Calculated properties

Calculations on an O atom (neighbours Ga at 1.84 Å (which has 5 O), In at 2.16 Å (6 O), In at 2.30 Å (6 O)) in indium gallium oxide (amorphous, 1 In per 2 Ga) (melt-quench model no. 4, without defects, 1 eV smearing, energy calibration from the experimental ZnO peak position) with r²SCAN with a full core hole (remark: not checked against measurements; a learned potential made the glass) yield a peak cross-section of the O K-edge absorption (1st of 2 peaks) of 1.03 Mb and a peak cross-section of the O K-edge absorption (2nd of 2 peaks) of 0.92 Mb. With RPBE//r²SCAN+rVV10, we obtain for the removal of one surface atom as SiCl2(g) on Cl-covered Si(111) at 7.8 Cl atoms/nm², starting from the clean (2×2) reconstruction with adatoms and rest atoms (A = 1.53 nm² per surface cell) (remark: not checked against measurements; a rebuilt layer, which a real surface needn't reach; an upper bound) a removal energy (at the easiest site found, with any ligands taken from the surface) of 2.44 eV. With r²SCAN with semicore states, we obtain for an O atom (bonded to 4 In at 2.13 to 2.32 Å) in indium zinc oxide (amorphous, 1 In per 1 Zn) (quenched sample no. 7, free of defects) (remark: such values missed their lab check; a learned potential made the glass) a quadrupole coupling C_Q of ¹⁷O of -3.10 MHz. With r²SCAN+rVV10, we obtain for a regular Si-N bond near the interface of nitrided SiO2 on the polar faces of 4H-SiC (1.6 Å into the amorphous SiO2 from interface 1, the Si face, (0001), of 4H-SiC against nitrided SiO2, total charge 0, reaction: Si-N + HF → Si-F + H-N) (remark: one path at one site in one model; may include a change elsewhere in the stack; not checked against measurements) a forward barrier of 1.20 eV, a reverse barrier of 1.30 eV and a reaction energy (final less initial state) of -0.09 eV.